DFT (r2SCAN) predicts that monoclinic Ca₃CuGa₃ in #12 has an electrons per atom (filled shells, Cu 3d) of 9.7, a band centre from the Fermi level (filled shells, Cu 3d) of -3.14 eV, an electrons per atom (filled shells, Ga 4s) of 1.5, a band centre from the Fermi level (filled shells, Ga 4s) of -6.03 eV, an electrons per atom (filled shells, Ga 4p) of 2.9 and a band centre from the Fermi level (filled shells, Ga 4p) of -1.74 eV. DFT (r2SCAN) predicts that HfWMn2 in Fm-3m has an electrons per atom (filled shells, Hf 5d) of 3.2, a band centre from the Fermi level (filled shells, Hf 5d) of -2.93 eV, an electrons per atom (filled shells, W 5d) of 4.9, a band centre from the Fermi level (filled shells, W 5d) of -3.09 eV, an electrons per atom (filled shells, Mn 3d) of 6.0 and a band centre from the Fermi level (filled shells, Mn 3d) of -2.00 eV. r2SCAN+rVV10 gives C9H13N5O3 in P-1 an electrons per atom (filled shells, C 2p) of 2.5, a band centre from the valence band top (filled shells, C 2p) of -5.68 eV, an electrons per atom (filled shells, H 1s) of 0.6, a band centre from the valence band top (filled shells, H 1s) of -5.92 eV, an electrons per atom (filled shells, O 2p) of 4.7 and a band centre from the valence band top (filled shells, O 2p) of -3.27 eV. DFT (r2SCAN) predicts that AgZnGa2 in Pmna has an electrons per atom (filled shells, Ga 4p) of 2.4 and a band centre from the Fermi level (filled shells, Ga 4p) of -3.95 eV. DFT (r2SCAN) predicts that orthorhombic HfZrCo₂Zn in #44 has an electrons per atom (filled shells, Hf 5d) of 3.2, a band centre from the Fermi level (filled shells, Hf 5d) of -2.31 eV, an electrons per atom (filled shells, Zr 4d) of 3.3, a band centre from the Fermi level (filled shells, Zr 4d) of -2.29 eV, an electrons per atom (filled shells, Co 3d) of 7.9 and a band centre from the Fermi level (filled shells, Co 3d) of -2.18 eV. r2SCAN+rVV10 predicts that monoclinic Ba₂Ag₂TeSe₂ in #12 has an electrons per atom (filled shells, Ag 4d) of 9.9, a band centre from the valence band top (filled shells, Ag 4d) of -3.66 eV, an electrons per atom (filled shells, Ba 5p) of 6.0, a band centre from the valence band top (filled shells, Ba 5p) of -12.64 eV, an electrons per atom (filled shells, Te 5s) of 1.8 and a band centre from the valence band top (filled shells, Te 5s) of -9.97 eV. DFT (r2SCAN) predicts that orthorhombic In₃Ga₂Sn₃ in #71 has an electrons per atom (filled shells, In 5s) of 1.4, a band centre from the Fermi level (filled shells, In 5s) of -4.39 eV, an electrons per atom (filled shells, In 5p) of 1.6, a band centre from the Fermi level (filled shells, In 5p) of -4.14 eV, an electrons per atom (filled shells, Ga 4s) of 1.4 and a band centre from the Fermi level (filled shells, Ga 4s) of -5.11 eV. DFT (r2SCAN) gives tetragonal YRh₃P in #107 an electrons per atom (filled shells, Y 4d) of 1.9, a band centre from the Fermi level (filled shells, Y 4d) of -2.59 eV, an electrons per atom (filled shells, Rh 4d) of 8.3, a band centre from the Fermi level (filled shells, Rh 4d) of -2.54 eV, an electrons per atom (filled shells, P 3p) of 3.3 and a band centre from the Fermi level (filled shells, P 3p) of -5.17 eV. DFT (r2SCAN) gives Rh3In3Sn in R-3m an electrons per atom (filled shells, Rh 4d) of 8.5, a band centre from the Fermi level (filled shells, Rh 4d) of -2.66 eV, an electrons per atom (filled shells, In 5s) of 1.0, a band centre from the Fermi level (filled shells, In 5s) of -6.79 eV, an electrons per atom (filled shells, In 5p) of 2.0 and a band centre from the Fermi level (filled shells, In 5p) of -4.04 eV. r2SCAN+rVV10 predicts that CuC10N2H6Br6 in P-1 has an electrons per atom (filled shells, Cu 3d) of 9.4, a band centre from the valence band top (filled shells, Cu 3d) of -2.49 eV, an electrons per atom (filled shells, C 2p) of 2.7, a band centre from the valence band top (filled shells, C 2p) of -5.82 eV, an electrons per atom (filled shells, N 2p) of 3.5 and a band centre from the valence band top (filled shells, N 2p) of -5.89 eV. DFT (r2SCAN) predicts that ZrRhPdPt in Pmmm has an electrons per atom (filled shells, Pt 5d) of 8.9 and a band centre from the Fermi level (filled shells, Pt 5d) of -3.48 eV. DFT (r2SCAN) gives tetragonal WMoRh in #107 an electrons per atom (filled shells, W 5d) of 4.9, a band centre from the Fermi level (filled shells, W 5d) of -2.96 eV, an electrons per atom (filled shells, Mo 4d) of 5.2, a band centre from the Fermi level (filled shells, Mo 4d) of -2.75 eV, an electrons per atom (filled shells, Rh 4d) of 8.2 and a band centre from the Fermi level (filled shells, Rh 4d) of -3.26 eV. DFT (r2SCAN) gives orthorhombic Y₃Ir₂Al₃ in #62 an electrons per atom (filled shells, Y 4d) of 2.0, a band centre from the Fermi level (filled shells, Y 4d) of -2.25 eV, an electrons per atom (filled shells, Ir 5d) of 8.2, a band centre from the Fermi level (filled shells, Ir 5d) of -2.97 eV, an electrons per atom (filled shells, Al 3p) of 2.2 and a band centre from the Fermi level (filled shells, Al 3p) of -2.72 eV. r2SCAN+rVV10 gives TlHgAsS3 in Cmce an electrons per atom (filled shells, Tl 6s) of 1.9, a band centre from the valence band top (filled shells, Tl 6s) of -4.11 eV, an electrons per atom (filled shells, Tl 6p) of 1.0, an electrons per atom (filled shells, Hg 5d) of 9.9, a band centre from the valence band top (filled shells, Hg 5d) of -6.40 eV and an electrons per atom (filled shells, As 4s) of 1.7. DFT (r2SCAN) gives orthorhombic YCr₂SiC in #63 an electrons per atom (filled shells, Y 4d) of 2.0, an electrons per atom (filled shells, Cr 3d) of 5.0, a band centre from the Fermi level (filled shells, Cr 3d) of -2.40 eV, an electrons per atom (filled shells, Si 3p) of 3.1, a band centre from the Fermi level (filled shells, Si 3p) of -3.21 eV and an electrons per atom (filled shells, C 2p) of 3.2. r2SCAN+rVV10 predicts that Rb2CdZnP2 in P-6m2 has an electrons per atom (filled shells, Rb 4p) of 6.0, a band centre from the valence band top (filled shells, Rb 4p) of -12.16 eV, an electrons per atom (filled shells, Cd 4d) of 9.9, a band centre from the valence band top (filled shells, Cd 4d) of -8.97 eV, an electrons per atom (filled shells, Zn 3d) of 10 and a band centre from the valence band top (filled shells, Zn 3d) of -7.42 eV. DFT (r2SCAN) predicts that tetragonal Ti₄CrGa₃ in #139 has an electrons per atom (filled shells, Ti 3d) of 2.9, a band centre from the Fermi level (filled shells, Ti 3d) of -1.98 eV, an electrons per atom (filled shells, Cr 3d) of 5.2, a band centre from the Fermi level (filled shells, Cr 3d) of -1.68 eV, an electrons per atom (filled shells, Ga 4s) of 1.1 and a band centre from the Fermi level (filled shells, Ga 4s) of -7.45 eV. r2SCAN+rVV10 predicts that monoclinic C₆H₈N₂O₃S in #14 has an electrons per atom (filled shells, N 2p) of 4.0, a band centre from the valence band top (filled shells, N 2p) of -6.99 eV, an electrons per atom (filled shells, S 3p) of 1.5 and a band centre from the valence band top (filled shells, S 3p) of -7.34 eV. DFT (r2SCAN) predicts that hexagonal Mg₃Ni₂RhIn₃ in #189 has an electrons per atom (filled shells, Ni 3d) of 9.0, a band centre from the Fermi level (filled shells, Ni 3d) of -1.47 eV, an electrons per atom (filled shells, Rh 4d) of 8.8, a band centre from the Fermi level (filled shells, Rh 4d) of -2.22 eV, an electrons per atom (filled shells, In 5s) of 1.3 and a band centre from the Fermi level (filled shells, In 5s) of -5.95 eV. r2SCAN+U gives orthorhombic iron(III) tantalate in #65 an electrons per atom (filled shells, Fe 3d) of 5.6, a band centre from the valence band top (filled shells, Fe 3d) of -5.85 eV, an electrons per atom (filled shells, Ta 5d) of 2.3, a band centre from the valence band top (filled shells, Ta 5d) of -4.23 eV, an electrons per atom (filled shells, O 2p) of 5.0 and a band centre from the valence band top (filled shells, O 2p) of -2.87 eV. DFT (r2SCAN) gives cubic K₂TbIO₆ in #225 an electrons per atom (filled shells, O 2p) of 5.0 and a band centre from the valence band top (filled shells, O 2p) of -2.09 eV. DFT (r2SCAN) predicts that RhPtGe4 in C2/c has an electrons per atom (filled shells, Rh 4d) of 8.4, a band centre from the Fermi level (filled shells, Rh 4d) of -2.99 eV, an electrons per atom (filled shells, Pt 5d) of 8.9, a band centre from the Fermi level (filled shells, Pt 5d) of -4.03 eV, an electrons per atom (filled shells, Ge 4s) of 1.5 and a band centre from the Fermi level (filled shells, Ge 4s) of -8.34 eV. DFT (r2SCAN) predicts that In8Sn in I4/mmm has an electrons per atom (filled shells, Sn 5p) of 2.3 and a band centre from the Fermi level (filled shells, Sn 5p) of -3.07 eV. DFT (r2SCAN) predicts that orthorhombic CrCoAs₂ in #31 has an electrons per atom (filled shells, Cr 3d) of 5.0, a band centre from the Fermi level (filled shells, Cr 3d) of -2.43 eV, an electrons per atom (filled shells, Co 3d) of 7.9, a band centre from the Fermi level (filled shells, Co 3d) of -2.02 eV, an electrons per atom (filled shells, As 4s) of 1.6 and a band centre from the Fermi level (filled shells, As 4s) of -11.58 eV. r2SCAN+rVV10 gives orthorhombic Cs₂LiTlBr₅ in #36 an electrons per atom (filled shells, Cs 5p) of 6.0, a band centre from the Fermi level (filled shells, Cs 5p) of -7.50 eV, an electrons per atom (filled shells, Tl 6s) of 1.5, a band centre from the Fermi level (filled shells, Tl 6s) of -5.15 eV, an electrons per atom (filled shells, Tl 6p) of 1.2 and an electrons per atom (filled shells, Br 4p) of 5.6. DFT (r2SCAN) gives trigonal BiGaTeO₆ in #163 an electrons per atom (filled shells, Ga 4p) of 0.7, a band centre from the valence band top (filled shells, Ga 4p) of -4.43 eV, an electrons per atom (filled shells, Te 5s) of 0.7, a band centre from the valence band top (filled shells, Te 5s) of -10.03 eV, an electrons per atom (filled shells, Te 5p) of 1.3 and a band centre from the valence band top (filled shells, Te 5p) of -5.87 eV. DFT (r2SCAN) gives hexagonal Ca₂MgIn₆ in #191 an electrons per atom (filled shells, In 5s) of 1.2, a band centre from the Fermi level (filled shells, In 5s) of -5.74 eV, an electrons per atom (filled shells, In 5p) of 2.4 and a band centre from the Fermi level (filled shells, In 5p) of -2.90 eV. DFT (r2SCAN) predicts that ScMgPd4Sn2 in R-3m has an electrons per atom (filled shells, Sc 3d) of 1.8, a band centre from the Fermi level (filled shells, Sc 3d) of -2.75 eV, an electrons per atom (filled shells, Pd 4d) of 9.4, a band centre from the Fermi level (filled shells, Pd 4d) of -3.47 eV, an electrons per atom (filled shells, Sn 5s) of 1.4 and a band centre from the Fermi level (filled shells, Sn 5s) of -8.24 eV. DFT (r2SCAN) predicts that LaYAl3 in Cmcm has an electrons per atom (filled shells, La 5d) of 2.1, a band centre from the Fermi level (filled shells, La 5d) of -1.47 eV, an electrons per atom (filled shells, La 4f) of 0.1, a band centre from the Fermi level (filled shells, La 4f) of -1.26 eV, an electrons per atom (filled shells, Y 4d) of 1.9 and a band centre from the Fermi level (filled shells, Y 4d) of -1.31 eV. r2SCAN+rVV10 gives indium arsenide an electrons per atom (filled shells, In 5s) of 1.0, a band centre from the valence band top (filled shells, In 5s) of -5.86 eV, an electrons per atom (filled shells, In 5p) of 1.7, an electrons per atom (filled shells, As 4s) of 1.5, a band centre from the valence band top (filled shells, As 4s) of -10.63 eV and an electrons per atom (filled shells, As 4p) of 3.8. DFT (r2SCAN) predicts that orthorhombic ordered LaGa₀.₅Al₀.₅ in #38 has an electrons per atom (filled shells, Ga 4p) of 2.3, a band centre from the Fermi level (filled shells, Ga 4p) of -1.44 eV, an electrons per atom (filled shells, Al 3p) of 2.1 and a band centre from the Fermi level (filled shells, Al 3p) of -1.48 eV. DFT (r2SCAN) gives monoclinic Bi₂(O₂)F₆ in #14 an electrons per atom (filled shells, F 2p) of 5.6 and a band centre from the valence band top (filled shells, F 2p) of -2.71 eV.